{"compound": "Sc3PdGa2", "system": "(101) thin film, approximately 9 Å thick, {310} in cubic notation", "method": "DFT (PBEsol)", "lattice parameter a [angstrom]": 3.318, "length of lattice vector b [angstrom]": 10.31, "nearest-neighbor distance averaged over all atoms [angstrom]": 2.742, "out-of-plane distance between the outermost atoms [angstrom]": 8.280}
{"compound": "L12 NbRu3", "method": "DFT (PBEsol)", "DOS near EF (about ±0.4 eV) [states/eV per atom]": 1.091}